Simulation summary

We ran r2SCAN ΔSCF on the O atom (of those within 4 Å) whose 1s level changes most at an O vacancy (charge 0) in amorphous In2O3 (remark: not checked against measurements; a learned potential made the glass; most sites may ionize in a larger cell; some sites aren't minima in HSE06; some sites include a lasting rearrangement of the glass) and found that its O 1s core-level shift (CLS) averaged over 12 sites and referenced to the mean O binding energy in the defect-free film is 0.08 eV, its O 1s chemical shift with respect to the average O 1s binding energy in the defect-free film, lowest of 12 sites is -0.34 eV, its ΔBE(O 1s) relative to the O mean in the defect-free film (max of 12 sites) is 0.46 eV, its 1-standard-deviation spread of the O 1s XPS chemical shift over 12 sites is 0.28 eV, its mean O 1s binding energy of the 5 sites bound to 3 In minus that of all O atoms in the defect-free film is -0.01 eV and its mean O 1s binding energy of the 7 sites bound to 4 In minus that of all O atoms in the defect-free film is 0.14 eV. When HF adsorbed on Al-terminated θ-CuAl2(001) precovered with 10.9 F per nm² (1.46 nm² cell) is calculated with rev-vdW-DF2 (remark: the surface itself rearranges; the layer rearranges into a lower form than its reference; the layer has a lower arrangement that the search missed; the search may have missed a lower arrangement of the layer; may include a further rebuilding of the surface), the minimum bond length from adsorbed-species fluorine to surface aluminum is 1.91 Å and the length of the F–H bond in the adsorbed state is 1.06 Å. We ran DFT (r2SCAN) on an O atom (bonded to 1 In and 3 Zn; 3.57 Å from the defect) at an O vacancy holding two H (charge +2; as one H on metal and a hydroxyl; the missing O was bonded to 2 In and 1 Ga; nearest metals Ga at 1.7 Å, In at 2.1 Å, Zn at 3.2 Å, In at 3.3 Å and Zn at 3.4 Å) in amorphous multicomponent oxide with In, Ga and Zn cations in a mole ratio of 5:1:6 (remark: such values missed their lab check; a learned potential made the glass) and found that its ¹⁷O quadrupole coupling C_Q (eQV_zz/h) is 1.85 MHz and its η (EFG) is 0.75. When the gas-phase dissociative ionization e⁻ + ZnCl2(PH3) → ZnCl2⁺ + PH3 + 2 e⁻ is calculated with B2GP-PLYP-D3(BJ)//ωB97X-D3(BJ) (remark: not checked against measurements), the thermochemical threshold Eth(0 K) is 12.14 eV.